Simulation summary

- rhombohedral NdOF (No. 166): r2SCAN Wulff shape elongation 1, Wulff shape flatness 1.55, dominant facet family's share of the equilibrium crystal shape (ECS) area 57 %, average surface energy γ$_{avg}$ of the Wulff particle 0.68 J m⁻², formation energy E$_f$ of 5 nm NPs -4.019 eV/atom, equilibrium morphology sphericity 0.82